According to BEEF-vdW, Gd2W4O15 in P21/c has a volume per atom of 17.4 Å3/atom. According to r2SCAN+D4, TaXe<sub>15</sub>N<sub>16</sub>H<sub>16</sub>O<sub>48</sub>F<sub>32</sub> in Cm, monoclinic has a volume per atom of 14.8 Å3/atom. According to DFT-r2SCAN, Sc3TiN4 in Cmmm has a volume per atom of 10.8 Å3/atom. At the DFT-r2SCAN level, BaSrCaMoO<sub>6</sub> in F-43m, cubic shows a volume per atom of 14.4 Å3/atom.